| Compound | Symmetry | Case | Method | Remark | Result |
|---|---|---|---|---|---|
| Cu2Ti | Cmcm | (010) slab | r2SCAN | - | work function φ 4.6 eV |
| CuAu-ordered copper indium telluride | P-4m2 | (001) slab | r2SCAN | - | surface energy γ 0.3 J m⁻² |
| V4Ru5Zn | P4/mmm | - | r2SCAN | the magnetic order is undecided | maximum local moment m_max 0.58 Bohr magnetons; μ_0M 0.13 T; modulus of the electron spin polarization P(E_F) 58 %; energy change from FM to the most stable non-FM ordering 0.0 meV per magnetic atom |
| defect chalcopyrite Al2HgS4 | - | - | HSE06 | - | formation energy per atom -1.0 eV atom⁻¹ |
| ordered Mg0.5Cd0.5Te | Pmn2_1 | - | r²SCAN+rVV10 | - | atomic volume 34 Å³/atom |
| NbGdNaKO5 | P4/nmm | - | r2SCAN | - | theoretical band-gap energy 3.6 eV |
| Co8Si31B | Pmm2 | nonmagnetic calculation | r2SCAN | - | formation energy per atom -0.1 eV atom⁻¹ |
| Hg3Cd11 | Immm | - | r2SCAN | - | atomic volume 23 Å³/atom |